{"formula": "reaction RuCp2* → Ru(cyclo[CCHCHCHCH])(Cp)* + H* on Ru(0001) precovered with 10.1 O per nm²", "case": "supercell area of 1.59 nm²", "xc": "harmonic transition-state theory on RPBE//rev-vdW-DF2", "remark": "the barrier may be too low, as DFT didn't follow the whole path; any barrier to entering the layer is left out; may be too fast, as any rise to the separated fragments isn't counted", "decadic logarithm of the reactive sticking coefficient at 300 °C in the absence of blocking by the layer": -13.6}
{"formula": "the reaction NH3* → NH2* + H* on Mo(110) precovered with 7.1 F per nm²", "case": "1.12 nm² cell", "xc": "harmonic transition-state theory on RPBE//rev-vdW-DF2", "remark": "the barrier may be too high, as the path starts above the reactants' lowest state; the layer rearranges into a higher form than its reference, and a lower one may exist; any barrier to entering the layer is left out", "decadic logarithm of the reactive sticking coefficient at 300 °C in the absence of blocking by the layer": -8.6}
{"formula": "bond-breaking step Rh(CH2CHCH2)3* → Rh(CH2CHCH2)2(CH2CHCH)* + H* on oxygen-precovered rhodium (111), 5.1 O nm⁻²", "case": "supercell area of 1.57 nm²", "xc": "harmonic transition-state theory on r²SCAN+rVV10//rev-vdW-DF2", "remark": "the same calculation in rev-vdW-DF2 missed its lab check on clean surfaces' barriers; any barrier to entering the layer is left out; the slab's lower magnetic state isn't used; may be too fast, as any rise to the separated fragments isn't counted", "decadic logarithm of the reactive sticking coefficient at 300 °C in the absence of blocking by the layer": 0.0}